Computed values

## 1T-SnSe2, shear strain of +3.6% between the [1-100] and [0001] directions
TASK results
remark: doubtful
mean electron effective mass: 0.37 electron masses
experiment: unstrained SnSe2 (trigonal, P-3m1): electron mass = 0.4 m_e

## ZrTi3O8 (C222), ε_biax = -2.4% in the (100) plane
GFN1-xTB (tight binding) results
remark: doubtful
mean electron effective mass: 1.19 electron masses

## calcite-type CdCO3
r2SCAN results
mean electron effective mass: 0.57 electron masses

## GeSi3O8 (C2/m), ε_biax = -1.5% in the (100) plane
PBEsol results
mean electron effective mass: 0.46 electron masses

## NaZnHBr2 (Pmmm), at 15 GPa
PBEsol results
mean electron effective mass: 0.63 electron masses

## lithium niobite (LiNbO2), ε_biax = +1% in the (11-20) plane
PBEsol results
mean electron effective mass: 1.46 electron masses

## SnGe2SiO8 (Imm2), at 8 GPa
vdW-DF-C09 results
mean electron effective mass: 0.27 electron masses

## beta-CrPO4 (Cmcm), (001)-plane biaxial strain: +3%, cell clamped out of plane
r2SCAN results
remark: not the ground state
mean electron effective mass: 1.41 electron masses

## HgGa2S4 (Ama2)
r2SCAN results
mean electron effective mass: 0.24 electron masses

## In2NCl, sheet
PBEsol+D3(BJ) results
mean electron effective mass: 0.17 electron masses

## cubic AgTaO3, ε_biax = -3% in the (001) plane
r2SCAN results
mean electron effective mass: 0.35 electron masses

## Ba3Ti2SnO9 (Cmmm), (001)-plane biaxial strain: -3%, cell clamped out of plane
PBE results
remark: doubtful
mean electron effective mass: 1.44 electron masses